{"compound": "ScMn2Al4", "space_group": "I4/mmm", "method": "r2SCAN meta-GGA", "remark": "With all its spins parallel, the crystal lies 16 meV per spin above this order in r2SCAN, which is far less than in the model. So its spins don't follow the model, and none of these values can be relied on", "Weiss constant θ [K]": -488}
{"compound": "Bi₂Fe₂Al₂O₉", "space_group": "#55", "system": "randomly mixed alloy", "method": "r2SCAN+U", "spin magnetisation per atom [μB per atom]": 0.00}
{"compound": "Pt₂Mg₁₃", "space_group": "#2", "method": "r2SCAN meta-GGA", "EFG tensor eigenvalue V_zz for Pt [×10²¹ V/m²]": 5.85, "η of the EFG at Pt": 0.60}
{"compound": "FrCaBO3", "space_group": "P213", "system": "at 300 K", "method": "r2SCAN meta-GGA", "percentage share of four-phonon interactions in the scattering of heat-conducting phonons": 7, "percentage contribution of tunneling to thermal conductivity": 16}
{"compound": "In₃AuTi₁₂", "space_group": "#123", "method": "r2SCAN meta-GGA", "EFG tensor eigenvalue V_zz for Au [×10²¹ V/m²]": 2.34, "η of the EFG at Au": 0.00, "magnitude of C_Q(Au) [MHz]": 30.9, "max. NQR freq. (Au) [MHz]": 15.5}
{"compound": "ZrCa₂Se₄", "space_group": "#55", "method": "r2SCAN+rVV10 and r2SCAN", "electron polaron mass [mₑ]": 1.3, "hole effective mass including the polaron correction [mₑ]": 1.1}
{"compound": "B20 GaPt", "method": "r2SCAN meta-GGA", "EFG tensor eigenvalue V_zz for Pt [×10²¹ V/m²]": 1.79, "η of the EFG at Pt": 0.00}
{"compound": "IrLa₂Si₂", "space_group": "#12", "method": "r2SCAN meta-GGA", "EFG tensor eigenvalue V_zz for Ir [×10²¹ V/m²]": 43.8, "η of the EFG at Ir": 0.06, "magnitude of C_Q(Ir) [MHz]": 863, "max. NQR freq. (Ir) [MHz]": 432}
{"compound": "quadruple perovskite Fe₄Cu₃NdO₁₂", "system": "temperature: 600 K", "method": "r2SCAN+U", "median mean free path Λ of thermal energy carriers [nm]": 41, "median velocity of the phonons responsible for heat conduction [km s⁻¹]": 3.8, "median relaxation time τ of the heat carriers [ps]": 11}
{"compound": "AuMgBa₂", "space_group": "#123", "system": "197Au Mössbauer effect", "method": "r2SCAN meta-GGA", "Mössbauer quadrupole splitting of gold [mm/s]": -0.77, "EFG tensor eigenvalue V_zz for Au [×10²¹ V/m²]": -7.26, "η of the EFG at Au": 0.00}
{"compound": "ordered Cd₀.₈Zn₀.₂O", "space_group": "#160", "method": "HSE06 with spin–orbit coupling", "conductivity-to-relaxation-time ratio (undoped, a direction, 600 K) [×10¹⁸ per Ω m s]": 0.00022, "conductivity-to-relaxation-time ratio (undoped, a direction, 900 K) [×10¹⁸ per Ω m s]": 0.012, "intrinsic c-axis conductivity normalised by the relaxation time τ at 600 K [×10¹⁸ per Ω m s]": 0.00021, "intrinsic c-axis conductivity normalised by the relaxation time τ at 900 K [×10¹⁸ per Ω m s]": 0.012}
{"compound": "wurtzite ZnO", "space_group": "P63mc", "system": "Ga on Zn's site", "method": "r2SCAN with HSE06 band edges", "remark": "further charges may be stable", "(+/0) level relative to the valence band maximum [eV]": 2.49, "experiment": "ZnO (P63mc): defect level below the conduction band 55 meV (for Ga, donor, Zn site)"}
{"compound": "AuPtPdMg", "space_group": "#47", "method": "r2SCAN meta-GGA", "EFG tensor eigenvalue V_zz for Pt [×10²¹ V/m²]": -8.81, "η of the EFG at Pt": 0.14, "EFG tensor eigenvalue V_zz for Au [×10²¹ V/m²]": -11.6, "η of the EFG at Au": 0.69}
{"compound": "BaYCr2O8", "space_group": "C2", "method": "r2SCAN+U", "Cr–O nearest-neighbor distance [Å]": 1.61, "Y–O nearest-neighbor distance [Å]": 2.17, "Ba–O nearest-neighbor distance [Å]": 2.78}
{"compound": "MnCu₂Cs₃Cl₉", "space_group": "#164", "method": "HSE06 hybrid DFT", "calculated bandgap energy [eV]": 0.66}
{"compound": "PtTa₄Zr₉", "space_group": "#194", "method": "r2SCAN meta-GGA", "EFG tensor eigenvalue V_zz for Pt [×10²¹ V/m²]": 35.1, "η of the EFG at Pt": 0.00}
{"compound": "AlPt₆Mn", "space_group": "#123", "method": "r2SCAN with spin–orbit coupling", "m_orb(Mn) for M ∥ c [Bohr magnetons]": 0.024, "orbital moment μ_L of Mn with magnetisation parallel to [110] [Bohr magnetons]": 0.028}
{"compound": "Bi₂LuO₄I", "space_group": "#123", "method": "r2SCAN meta-GGA", "hole polaron coupling constant (Froehlich alpha)": 2.91, "E_b (hole polaron) [meV]": 118, "hole effective mass including the polaron correction [mₑ]": 2.2}
{"compound": "Cu₂SrAs₂", "space_group": "#139", "method": "r2SCAN meta-GGA", "light transmittance τ_v of a 10 nm layer [%]": 38}
{"compound": "SrAu2In", "space_group": "P63/mmc", "system": "197Au Mössbauer spectrum", "method": "r2SCAN meta-GGA", "Mössbauer quadrupole splitting of gold [mm/s]": 1.66, "EFG tensor eigenvalue V_zz for Au [×10²¹ V/m²]": 15.6, "η of the EFG at Au": 0.00}
{"compound": "Al₂SnB₂O₆F₂", "space_group": "#141", "system": "B vacancy (VB), growth conditions most conducive to defect formation", "method": "r2SCAN with HSE06 band edges", "formation energy in the -2 charge state with the Fermi level at the valence band maximum [eV]": 11.02}
{"compound": "Sn₂Ba₃O₇", "space_group": "#139", "system": "Sn on the Ba site (SnBa), 4e position (0, 0, 0.19), grown under conditions most conducive to this defect", "method": "r2SCAN with HSE06 band edges", "remark": "further charges may be stable", "formation energy in the +1 charge state with the Fermi level at the valence band maximum [eV]": 0.28}
{"compound": "SrAu4", "space_group": "I4/mmm", "method": "r2SCAN meta-GGA", "magnitude of C_Q(Au) [MHz]": 241, "max. NQR freq. (Au) [MHz]": 121}
{"compound": "AlInCa₂Se₅", "space_group": "#36", "method": "r2SCAN+rVV10", "RMS atomic displacement (Al, a axis, 298 K) [Å]": 0.093, "rms displacement of Al along the b axis at 298 K [Å]": 0.112, "u_rms,∥c(Al, 298 K) [Å]": 0.102, "RMS atomic displacement (Se, a axis, 298 K) [Å]": 0.103, "rms displacement of Se along the b axis at 298 K [Å]": 0.112, "u_rms,∥c(Se, 298 K) [Å]": 0.109}
{"compound": "CrV(PO4)2F2", "space_group": "P-1", "method": "r2SCAN with spin–orbit coupling", "orbital moment of Cr with magnetisation in the [1 −0.14 −0.05] direction [Bohr magnetons]": -0.028, "orbital moment of V with magnetisation in the [1 −0.14 −0.05] direction [Bohr magnetons]": -0.003, "orbital moment of Cr with magnetisation in the [−0.15 1 −0.72] direction [Bohr magnetons]": -0.029, "orbital moment of V with magnetisation in the [−0.15 1 −0.72] direction [Bohr magnetons]": -0.003}
{"compound": "InAuTi₂", "space_group": "#123", "method": "r2SCAN meta-GGA", "magnitude of C_Q(Au) [MHz]": 364, "max. NQR freq. (Au) [MHz]": 182}
{"compound": "Ga₃Ir₂Rh", "space_group": "#123", "method": "r2SCAN meta-GGA", "EFG tensor eigenvalue V_zz for Ir [×10²¹ V/m²]": -1.08, "η of the EFG at Ir": 0.00, "magnitude of C_Q(Ir) [MHz]": 21.3, "max. NQR freq. (Ir) [MHz]": 10.7}
{"compound": "AuRh₃La₆", "space_group": "#11", "method": "r2SCAN meta-GGA", "EFG tensor eigenvalue V_zz for Au [×10²¹ V/m²]": -11.2, "η of the EFG at Au": 0.53, "magnitude of C_Q(Au) [MHz]": 149, "max. NQR freq. (Au) [MHz]": 77.7}
{"compound": "CuPtRuNb", "space_group": "#47", "method": "r2SCAN meta-GGA", "EFG tensor eigenvalue V_zz for Pt [×10²¹ V/m²]": 16.5, "η of the EFG at Pt": 0.20}
{"compound": "C₁₅H₈Br₂O₃", "space_group": "#2", "method": "r2SCAN+rVV10 shifted to the HSE06 gap", "Abbe number": 7.9}
{"compound": "Cu₂Ba₂O₅", "space_group": "#33", "method": "r2SCAN with spin–orbit coupling", "remark": "The undoped crystal's own electrons and holes change the coefficient by 10 μV/K or more up to 10¹⁹ per cm³ at 900 K, and the second set's often at heavier doping and lower temperature too. Those values, of which some even have their sign reversed, hang on the gap, and on giving electrons and holes the same relaxation time. r2SCAN usually makes a gap too narrow; The holes are so heavy that they may hop rather than move in bands, which the calculation assumes", "thermopower S (undoped, a direction, 600 K) [μV/K]": -1046, "S_b (undoped, 900 K) [μV/K]": 139}
{"compound": "zinc-blende Ge₀.₅Si₀.₅", "space_group": "#216", "system": "La substitutional on Ge (LaGe), growth conditions most conducive to defect formation", "method": "r2SCAN with HSE06 band edges", "energy of defect formation with the Fermi level at the gap centre [eV]": 4.53}